Calculated properties

Compound  Symmetry  Theory  Magnetization M [μ_B/atom]
YCuS2  #160  r²SCAN  0.00